sodium lithium oxide (Na2LiO3) (Cm, #8) | DFT-PBEsol | static dielectric constant κ: 6
calcium thallium iodide (CaTl2I4) (C2/m, #12), ε_[010] = -2.4%, uniaxial | DFT-PBEsol | static dielectric constant κ: 12
scandium aluminum oxide (ScAlO3) (R3c, #161) | DFT-PBEsol | static dielectric constant κ: 15
lanthanum titanium oxide (La2Ti2O7) (C2/m, #12) | DFT (r2SCAN) | static dielectric constant κ: 12 [observed: La2Ti2O7 (P21): static permittivity = 58]
ZnIn2GeO6 (R3, #146) | DFT-PBEsol | static dielectric constant κ: 16
indium gallium aluminum oxide (InGa2AlO6) (P1, #1) | DFT-PBEsol | static dielectric constant κ: 14
magnesium cadmium zinc oxide (MgCdZnO3) (Cm, #8) | DFT-PBEsol (remark: doubtful) | static dielectric constant κ: 9
ordered Mg0.25Cd0.75S (P-43m, #215) | DFT (r2SCAN) | static dielectric constant κ: 8